Calculated properties

clean (110) surface of molybdenum, surface Mo atom (bonded to H and 10 Mo, and to C of the adsorbate; level with the adsorbate-free surface's top heavy atom) beside reacted AlEt3 (split into C4H10Al (on Mo) and C2H5 (on Mo)), 0.89 nm⁻² coverage by r²SCAN on r²SCAN+rVV10 geometries (remark: other products may be lower) -> Bader charge of Mo (ground state) 0.11 e, Bader charge of Mo (with the core hole, counting its charge) -0.33 e